| crystal | symmetry | case | method | remark | result |
|---|---|---|---|---|---|
| indium and tantalum co-doped HfO2, monoclinic P21/c polymorph, 12.5% and 12.5% of cation sites respectively | - | cell and ions relaxed to zero stress, single Hf24In4Ta4O64 SQS cell | HSE06 | not checked against measurements | mean high-frequency relative permittivity 4.34 |
| SrNiSi3 | I4mm | r2SCAN structure | LAK + Boltzmann transport with a constant mean free path | the same calculation in r2SCAN missed its lab check | low-field Hall coefficient R_0 for H ∥ a at T = 295 K 0.617 ×10⁻¹⁰ m³/C; weak-field ordinary Hall constant at 295 K for a c-axis field (positive if hole-like) 1.77 ×10⁻¹⁰ m³/C; direction-averaged ordinary low-field Hall coefficient R_H at 295 K (negative for electrons) 1.00 ×10⁻¹⁰ m³/C |
| clean W(110) | - | C atom (in C4H9S; bonded to 2 H and 2 C; one of 2 alike) of reacted BuSH (split into C4H9S (on W) and H (on W)), adsorbed at a surface density of 0.88 × 10¹⁴ per cm² | r2SCAN on r2SCAN+rVV10 geometries | other products may be lower | ground-state QTAIM charge of C 0.03 e; net Bader charge of the core-ionized carbon atom, core-hole charge included -1.08 e; adsorbate Bader electron gain in the core-hole state (overstates charge transfer) 0.43; full span of initial-state C 1s XPS shifts within the set of like atoms (highest − lowest) 0.19 eV |
| gaseous SiMe2(OMe)2 | - | name: dimethoxydimethylsilane | binary-encounter-Bethe (BEB) theory on Hartree-Fock orbitals with an ωB97M-V threshold | not checked against measurements | rate coefficient for ionization by electron impact (Maxwell–Boltzmann distribution, k_BT_e = 2 eV) 2.1e-16 m³/s; rate coefficient for ionization by electron impact (Maxwell–Boltzmann distribution, k_BT_e = 3 eV) 2.1e-15 m³/s; rate coefficient for ionization by electron impact (Maxwell–Boltzmann distribution, k_BT_e = 5 eV) 1.6e-14 m³/s; rate coefficient for ionization by electron impact (Maxwell–Boltzmann distribution, k_BT_e = 10 eV) 1e-13 m³/s |
| the reaction CH3C(CH)O* → CH3CCH* + O* on Al/Co-terminated CoAl(110) | - | - | harmonic transition-state theory on r2SCAN+rVV10//rev-vdW-DF2 | the same calculation in rev-vdW-DF2 missed its lab check on barriers; the slab's lower magnetic state isn't used | log10(k_f/s⁻¹) at 200 °C 12.1; log10(k_f/s⁻¹) at 300 °C 12.2; log10(k_f/s⁻¹) at 400 °C 12.3; lg(k_rev/s⁻¹) at 300 °C, site-normalised, unit coverages 0.1 |
| beta-LiAl | Fd-3m | - | RPBE | not checked against measurements | Drude plasma frequency squared, (ħω_p,D)² 8.97 eV² |
| In-Ga-Zn oxide (amorphous, 2:1:1 metal atomic ratio) | - | O atom (bonded to 1 In and 2 Ga; 3.16 Å from the defect) at an O vacancy (charge +2; the missing O was bonded to 1 In, 1 Ga and 2 Zn; nearest metals Zn at 1.9 Å, In at 2.4 Å, Zn at 2.8 Å, Ga at 2.8 Å and Ga at 3.6 Å) | HSE06 on r2SCAN geometries | such values missed their lab check; a learned potential made the glass; includes a lasting rearrangement of the glass | ¹⁷O NMR quadrupolar coupling parameter C_Q 5.76 MHz |
| O-vacancy defect near the interface of an amorphous SiO2 film on amorphous InGaZnO4 | - | 3.1 Å deep in the a-InGaZnO4 layer measured from interface 2, bonded to 1 Ga, 1 In and 1 Zn | TASK | one site in one model; a metastable level in HSE06; the glass itself may hold the carrier; not converged with the cell's size; a lower structure may be missing; the same calculation in HSE06 missed its lab check | +2/+1 CTL referenced to the VBM of amorphous InGaZnO4 1.53 eV |
| regular Ge-Ge bond near the Ge(001)/GeO2 interface (nitrided GeO2) | - | 1.1 Å into the Ge from interface 2, total charge +1, reaction: Ge-H-Ge → Ge-Ge + H on a nearby anion | HISS | one path at one site in one model; not checked against measurements | ΔE‡ (forward) 1.95 eV |
| otherwise hydrogen-terminated silicon (001)-(2×1) with one carbon atom in the nearest equivalent top site not bonded to the reaction site | - | reaction Cl* + H* → HCl(g) (recombinative desorption) at the two atoms of one dimer (Si-Cl and Si-H), surface cell area 2.36 nm² | HSE06-D3(BJ)//r2SCAN+rVV10 | not checked against measurements | energy of reaction to the separated products 2.98 eV; ΔE_r to the adsorbed product state, prior to desorption 2.68 eV; energy needed to release the adsorbed product into the gas phase 0.30 eV |
| amorphous In-Zn oxide (In:Zn = 1:3) | - | O atom (neighbours Zn at 1.88 Å (which has 4 O), Zn at 2.02 Å (5 O), Zn at 2.06 Å (4 O), In at 2.32 Å (4 O); 3.4 Å from the defect) at an O vacancy (charge 0; the missing O was bonded to 1 In and 3 Zn; nearest metals Zn at 1.7 Å, In at 1.9 Å, Zn at 1.9 Å, Zn at 2.2 Å and Zn at 3.0 Å) | r2SCAN with a full core hole | such values missed their lab check; a learned potential made the glass; it may ionize in a larger cell | O K-edge onset energy relative to that of the same atom in the defect-free cell 0.01 eV; O K-edge absorption centroid shift relative to the same atom without the defect 0.13 eV |
| amorphous SiO2 with 4.1 OH per nm² | - | bis(dimethylamino)dimethylsilane adsorbed, 1.45 nm² cell | HSE06-D3(BJ)//r2SCAN+rVV10 | not checked against measurements; one patch of a glass that a learned potential made; the slab has a lower form | adsorption energy of the intact molecule, negative when bound -1.28 eV |